diamond cubic Si in Fd-3m, Pt on Si's site next to interstitial Si, net spin 1 μB at charge +1 and 0 μB at charge 0 / hybrid DFT (HSE06) (remark: it has rearranged away from the named sites; such energies were too low in their lab check) / vertical emission energy if radiative (electron capture at charge +1): 1.00 eV / vertical photoionization energy (hole release from charge +1): 0.14 eV
ordered Hf0.5Zr0.5O2 in Pc, C–H complex (C_O–H_i), on the O sublattice with 2 Hf and 1 Zr neighbours, average bond length 2.11 Å, total magnetization 1 μB for q = +2 and 0 μB for q = +1, in a metastable structure at q = +1 / hybrid DFT (HSE06) (remark: it has rearranged away from the named sites; one charge is never the lowest (negative U); such energies were too low in their lab check) / vertical emission energy if radiative (electron capture at charge +2): 2.14 eV / vertical photoionization energy (electron release from charge +1): 4.35 eV